Calculated properties

MACE-MPA-0 (machine-learned potential) run on NbCuAl2 in P4/mmm, Co substituting for Cu, 1 in 8 finished: energy of substitution = 0.2 eV
PBEsol run on zinc telluride in F-43m, rhenium atom occupying a zinc lattice site, substituted fraction x = 1/16 finished: energy of substitution = 4.7 eV
SG4 run on In₃Te₄ in R-3m, zinc atom occupying an indium lattice site (site 1 of 2), substituted fraction x = 1/12 (remark: doubtful: it includes the strain energy of another functional's geometry) finished: energy of substitution = 0.3 eV
r2SCAN-L run on TiFePt₂ in P4/mmm, nickel atom occupying an iron lattice site, substituted fraction x = 1/8 (remark: doubtful: it includes the strain energy of another functional's geometry) finished: energy of substitution = -0.2 eV
HSE06+D3(BJ) run on Hf₂TiSe₄Te₂ in C2/m, yttrium atom occupying a hafnium lattice site, substituted fraction x = 1/6 (remark: doubtful: it includes the strain energy of another functional's geometry) finished: energy of substitution = -0.4 eV
PET-OMAD-S (machine-learned potential) run on Ir₂Si in Pnma, antimony atom occupying an iridium lattice site (site 1 of 2), substituted fraction x = 1/16 finished: energy of substitution = 2.1 eV
SevenNet-0 (machine-learned potential) run on CaYSe2 in R-3m, P substituting for Se, 1 in 14 finished: energy of substitution = 0.1 eV
LDA run on PdAl₄Si in R-3m, zinc atom occupying an aluminum lattice site (4-fold site), substituted fraction x = 1/16 (remark: doubtful: it includes the strain energy of another functional's geometry) finished: energy of substitution = 0.3 eV
PBEsol run on 6H-BaFeO₃ in P6₃/mmc, silicon atom occupying an oxygen lattice site (site 1 of 2), substituted fraction x = 1/18 (remark: doubtful) finished: energy of substitution = 2.0 eV
r²SCAN run on CrPd9Au2 in P4/mmm, Zn substituting for Au, 1 in 4 (remark: not the ground state; doubtful) finished: energy of substitution = -1.0 eV
r2SCAN+SOC run on BaPd₃Ga₂ in P6/mmm, silicon atom occupying a gallium lattice site, substituted fraction x = 1/12 (remark: doubtful: it includes the strain energy of another functional's geometry) finished: energy of substitution = 0.2 eV
HSE06 run on GdAlO3 perovskite in Pnma, Cd substituting for Al, 1 in 8 finished: energy of substitution = 9.0 eV